Computed values

monoclinic BeV<sub>4</sub>O<sub>5</sub> in Cm
functional: DFT-r2SCAN
formation energy: -2.24 eV/atom

tetragonal Rb<sub>2</sub>SrBr<sub>4</sub> in I4/mmm
functional: r²SCAN+rVV10
calculated band gap: 4.53 eV

tetragonal Hf<sub>2</sub>PdSb<sub>3</sub> in P-4m2
functional: DFT-r2SCAN
formation energy: -0.54 eV/atom

orthorhombic BaBiO<sub>2</sub>I in Cmcm
functional: r²SCAN+rVV10
shear modulus: 21 GPa
Young's modulus: 54 GPa